Simulation summary

When an O atom (bonded to 2 In and 1 Ga; 3.30 Å from the defect) at an O vacancy (charge 0; the missing O was bonded to 3 In and 1 Ga; nearest metals In at 1.7 Å, In at 2.2 Å, Ga at 2.2 Å, In at 2.3 Å and Ga at 3.5 Å) in amorphous InGaZnO4 is calculated with r²SCAN (remark: not checked against measurements; a learned potential made the glass; it may ionize in a larger cell; with the core hole its sign may differ), the initial-state O 1s core-level binding energy shift relative to the O average in the defect-free film is -0.30 eV and the initial-state O 1s core-level binding energy shift relative to the same atom in the defect-free structure is -0.15 eV.